| formula | functional | remark | zero-frequency relative permittivity of the film's bulk crystal in the out-of-plane direction | ion-clamped dielectric constant of the film's bulk crystal perpendicular to the film plane |
|---|---|---|---|---|
| TiAl (101) covered by SiO₂ (100) (I4̄2d) | r2SCAN+rVV10 | this method missed its lab check | 3.75 | 2.20 |
| α-W (110) covered by SrF₂ (111) | r2SCAN+rVV10 | this method missed its lab check | 6.49 | 2.18 |
| WN (0001) covered by trigonal GeO₂ (101̄0) | r2SCAN+rVV10 | this method missed its lab check | 6.02 | 2.99 |
| Pt (100) covered by LaLuO₃ (100) | r2SCAN+rVV10 | this method missed its lab check | 25.0 | 4.44 |
| hexagonal Co (0001) covered by SrF₂ (111) | r2SCAN+rVV10 | this method missed its lab check | 6.49 | 2.18 |
| RuAl (110) covered by cubic ZrO₂ (110) (distorted by relaxation) | r2SCAN+rVV10 | this method missed its lab check | 37.8 | 5.33 |
| Mo₂N (100) covered by BaF₂ (111) | r2SCAN+rVV10 | this method missed its lab check | 7.33 | 2.30 |
| P42/nmc ZrO2(001) on P63mc MoN(10-10) | r2SCAN+rVV10 | this method missed its lab check | 18.1 | 4.73 |
| Fe (110) covered by Mg(OH)₂ (0001) | r2SCAN+rVV10 | this method missed its lab check | 4.10 | 2.56 |
| MoN (101̄0) covered by LaOCl (001) | r2SCAN+rVV10 | this method missed its lab check | 10.5 | 3.95 |
| monolayer MoS₂ covered by rhombohedral Al₂O₃ (0001) | r2SCAN+rVV10 | this method missed its lab check | 11.2 | 3.08 |
| cubic TaN (100) covered by tetragonal HfO₂ (001) (distorted by relaxation) | r2SCAN+rVV10 | this method missed its lab check | 16.9 | 4.48 |
| cubic TaN (100) covered by Zr₃GeO₈ (001) | r2SCAN+rVV10 | this method missed its lab check | 15.7 | 4.56 |
| RuO₂ (100) covered by LaOBr (001) | r2SCAN+rVV10 | this method missed its lab check | 11.1 | 4.27 |
| Pbca HfO2(011) on Fm-3m Pt(111) | r2SCAN+rVV10 | this method missed its lab check | 19.6 | 4.79 |
| Al (111) covered by Si₂CN₄ (100) | r2SCAN+rVV10 | this method missed its lab check | 5.17 | 2.85 |
| Pt (111) covered by cubic ZrO₂ (111) (distorted by relaxation), which rearranged | r2SCAN+rVV10 | this method missed its lab check | 37.8 | 5.33 |
| monolayer WSe₂ covered by LaYO₃ (110) | r2SCAN+rVV10 | this method missed its lab check | 36.0 | 4.25 |
| cubic NbN (100) covered by monoclinic HfZrO₄ (001) | r2SCAN+rVV10 | this method missed its lab check | 19.9 | 4.82 |
| α-W (100) covered by tetragonal ZrO₂ (001) | r2SCAN+rVV10 | this method missed its lab check | 18.1 | 4.73 |
| CoSi₂ (110) covered by MgF₂ (110) | r2SCAN+rVV10 | this method missed its lab check | 5.29 | 1.96 |
| P4/nmm LaOF(001) on Fm-3m NbN(100) | r2SCAN+rVV10 | this method missed its lab check | 10.7 | 3.15 |
| TiC (100) covered by ZrSiO₄ (110) | r2SCAN+rVV10 | this method missed its lab check | 12.5 | 3.83 |
| HfN (100) covered by SiO₂ (001) (I4̄2d) (distorted by relaxation) | r2SCAN+rVV10 | this method missed its lab check | 4.02 | 2.21 |